Formula & Symmetry & Theory & Result \\
\hline
Ru4SnTi3 & Pmmm, no. 47 & r2SCAN & Im ε_inter at ħω = 0.5 eV 8.0; Im ε_inter at ħω = 0.75 eV 13; Im ε_inter at ħω = 1 eV 20; Im ε_inter at ħω = 1.25 eV 22; Im ε_inter at ħω = 1.5 eV 30; Im ε_inter at ħω = 2 eV 33 \\
Al11Ca & I41/amd, no. 141 & r2SCAN & Im ε_inter at ħω = 0.5 eV 247; Im ε_inter at ħω = 0.75 eV 133; Im ε_inter at ħω = 1 eV 92; Im ε_inter at ħω = 1.25 eV 62; Im ε_inter at ħω = 1.5 eV 45; Im ε_inter at ħω = 2 eV 23 \\
MgCu5Ga7 & Imm2 & r2SCAN & Im ε_inter at ħω = 3 eV 13; Im ε_inter at ħω = 5 eV 5.7 \\
Ir3RuSi2 & Pmc21, no. 26 & r2SCAN & Im ε_inter at ħω = 0.5 eV 54; Im ε_inter at ħω = 0.75 eV 46; Im ε_inter at ħω = 1 eV 33; Im ε_inter at ħω = 1.25 eV 32; Im ε_inter at ħω = 1.5 eV 32; Im ε_inter at ħω = 2 eV 24 \\